* NaCl-type BaS, ε$_{biax}$ = -1% in the (001) plane: PET-OMAD-S (machine-learned potential) energy difference ΔE with respect to the unstrained lattice 2.272 meV atom⁻¹, half-trace of the in-plane stress tensor (compression negative) -1.170 GPa
* rock-salt CaSe (Fm-3m): DFT (PBEsol) bulk modulus B$_{0}$ 52 GPa [lab value: bulk modulus 52 GPa (298 K, isothermal)]